Calculated properties

GGA-PBEsol predicts that ordered Cd0.5Zn0.5S0.75Se0.25 (P3m1, trigonal) (-3% biaxial strain parallel to (0001)) has an energy relative to the unstrained cell of 15.56 meV/atom and a mean in-plane stress, positive in tension of -3.561 GPa.

r²SCAN predicts that Pb2ZnSeTe2 (P3m1, trigonal) has a lattice constant a of 4.344 Å, a lattice constant c of 11.48 Å, a density of 7.200 g/cm³, a mean distance to the nearest neighbour of 2.870 Å, a shortest distance from Pb to its first shell of neighbours of 2.906 Å and a longest distance from Pb to its first shell of neighbours of 3.653 Å.

EAM (force field) predicts that FePtNi3 (I4mm, tetragonal) (-1% biaxial strain parallel to (001)) has a volume of 12 Å³/atom.

WC predicts that KFe2BiAs (I4mm) (+1.5% biaxial strain in the (100) plane) (remark: doubtful) has an energy relative to the unstrained cell of -0.239 meV/atom.